Simulation summary

Formula  Space group  Case  Theory  Remark  Resistivity from phonons at 300 K (in the basal plane) [μΩ cm]  Resistivity from phonons at 300 K (along c) [μΩ cm]  Electron-phonon coupling constant λ  Electrons' mean free path at 300 K [nm]  measured
Ru2Pt  P-62m  in the Ru2Ni lattice  r²SCAN  -  16.79  13.19  0.551  4.422  -
Ta3ZrVN5  P3m1  on the lattice of Ta3NbVN5  GGA-PBEsol  -  17.19  108.5  0.217  16.18  -
Ti2AlC MAX phase  P63/mmc  -  GGA-PBEsol  -  8.354  34.22  0.151  15.98  resistivity 36 μΩ cm (211 MAX phase, 300 K)
Sc2As  P-62m  -  GGA-PBEsol  doubtful  186.7  88.27  0.587  1.405  -